Compound  Space group  Theory  Result
Al$_{3}$Ga$_{2}$I$_{9}$Se  P3  r2SCAN meta-GGA  density 3.06 g/cc; cohesive energy 2.70 eV per atom
RbKBa2Ti2Nb2O12  Pm  r2SCAN meta-GGA  high-frequency dielectric constant 5.05; frequency of the lowest Γ-point optical mode 96 cm^-1; highest Γ-point phonon frequency including LO–TO splitting 832 cm^-1; mean infrared-active phonon frequency 228 cm^-1
GeZr$_{2}$  I4/mcm  r2SCAN meta-GGA  calculated E$_{gap}$ 0.00 eV
Br$_{6}$Ge$_{2}$Mg  Pa$\bar{3}$  HSE06 hybrid DFT  calculated direct band gap 4.60 eV; density 3.43 g/cc; energy relative to competing phases 62 meV atom⁻¹